r2SCAN+rVV10 predicts that Rb2AgInBr6 (P21/c) has a 5p-projected electron count per In site in the occupied bands of 1.5, a 4p-projected electron count per Br site in the occupied bands of 5.5 and an occupied Br 4p band centre relative to the VBM of -1.86 eV.
DFT-r2SCAN predicts that Ga2Mn5Si (I4/mmm, #139) has a 3d-projected electron count per Mn site in the occupied bands of 5.8, a manganese 3d band centre (filled states only, Fermi level at zero) of -2.68 eV, a 4s-projected electron count per Ga site in the occupied bands of 1.1, a gallium 4s band centre (filled states only, Fermi level at zero) of -7.67 eV, a 4p-projected electron count per Ga site in the occupied bands of 2.5 and a gallium 4p band centre (filled states only, Fermi level at zero) of -4.33 eV.
DFT-r2SCAN gives Fe4Sc2Si4Zr (Immm, #71) a 3p-projected electron count per Si site in the occupied bands of 3.2 and a silicon 3p band centre (filled states only, Fermi level at zero) of -3.38 eV.
DFT-r2SCAN predicts that GeSeTh (I4/mmm, #139) has a 6d-projected electron count per Th site in the occupied bands of 2.6, a 5f-projected electron count per Th site in the occupied bands of 0.6, a thorium 5f band centre (filled states only, Fermi level at zero) of -2.14 eV, a 4s-projected electron count per Ge site in the occupied bands of 1.4, a germanium 4s band centre (filled states only, Fermi level at zero) of -8.00 eV and a 4p-projected electron count per Ge site in the occupied bands of 2.6.
r2SCAN+rVV10 predicts that Cl8Hg2KRh (P-1, #2) has a 3p-projected electron count per Cl site in the occupied bands of 5.5 and an occupied Cl 3p band centre relative to the VBM of -2.48 eV.
DFT-r2SCAN gives Y5PdGa2 (Pbam) a 4p-projected electron count per Ga site in the occupied bands of 2.6 and a gallium 4p band centre (filled states only, Fermi level at zero) of -1.42 eV.
DFT-r2SCAN gives Au3Cu4Zn2 (P-1, #2) a 3d-projected electron count per Cu site in the occupied bands of 9.8, a copper 3d band centre (filled states only, Fermi level at zero) of -2.77 eV, a 5d-projected electron count per Au site in the occupied bands of 9.8, a gold 5d band centre (filled states only, Fermi level at zero) of -5.13 eV, a 3d-projected electron count per Zn site in the occupied bands of 10 and a zinc 3d band centre (filled states only, Fermi level at zero) of -7.78 eV.
r2SCAN+U predicts that Ba4CuO12Re2 (C2/m, #12) has a 5p-projected electron count per Ba site in the occupied bands of 5.9, an occupied Ba 5p band centre relative to the VBM of -10.54 eV, a 3d-projected electron count per Cu site in the occupied bands of 9.2, an occupied Cu 3d band centre relative to the VBM of -3.32 eV, a 5d-projected electron count per Re site in the occupied bands of 3.8 and an occupied Re 5d band centre relative to the VBM of -4.93 eV.